DFT results

When Cd4HgO5 in No. 12 is calculated with SevenNet-0 (machine-learned potential), the bulk modulus is 130 GPa.
We ran PET-OMAD-S (machine-learned potential) on Ge6S3Se2Te in Cm and found that its bulk modulus is 42 GPa.